Calculated properties

[DFT (r2SCAN)] Cs3AcAs2O6 in P-3m1: mean atomic volume = 22.7 Å³/atom
[DFT (r2SCAN)] MgTi3 in P-6m2: mean atomic volume = 18.4 Å³/atom
[DFT (r2SCAN)] Ca2CuNSe in P4/mmm: mean atomic volume = 18.3 Å³/atom
[r2SCAN+rVV10] CsNaAg2Cl4 in I222: mean atomic volume = 28.6 Å³/atom